| compound | system | functional | remark | result |
|---|---|---|---|---|
| pair of neutral Be and La atoms in vacuum | pair energy minus the sum of the isolated-atom energies, lowest state found | scalar-relativistic r²SCAN | not checked against measurements | interaction energy (0.4 Å apart) 901.9 eV; interaction energy (0.45 Å apart) 671.0 eV; interaction energy (0.5 Å apart) 506.1 eV; interaction energy (0.6 Å apart) 295.6 eV |
| K + K system (two neutral atoms in free space) | pair energy minus the sum of the isolated-atom energies, lowest state found | scalar-relativistic MP2 | not checked against measurements | interaction energy (1.8 Å apart) 7.552 eV; interaction energy (2 Å apart) 3.934 eV; interaction energy (2.2 Å apart) 2.090 eV; interaction energy (2.4 Å apart) 1.124 eV; interaction energy (2.6 Å apart) 0.573 eV; interaction energy (2.8 Å apart) 0.222 eV |
| an isolated pair of neutral Y and Au atoms | lowest electronic state found, relative to the separate atoms | scalar-relativistic LDA | not checked against measurements | interaction energy (1.4 Å apart) 38.58 eV; interaction energy (1.5 Å apart) 23.79 eV; interaction energy (1.6 Å apart) 14.18 eV; interaction energy (1.8 Å apart) 3.593 eV; interaction energy (2 Å apart) -1.207 eV; interaction energy (2.2 Å apart) -3.255 eV |
| an isolated pair of neutral F and Cl atoms | lowest electronic state found, relative to the separate atoms | scalar-relativistic LDA | not checked against measurements | interaction energy (0.8 Å apart) 71.19 eV; interaction energy (0.9 Å apart) 37.71 eV; interaction energy (1 Å apart) 18.88 eV; interaction energy (1.1 Å apart) 8.198 eV; interaction energy (1.2 Å apart) 2.144 eV; interaction energy (1.3 Å apart) -1.223 eV |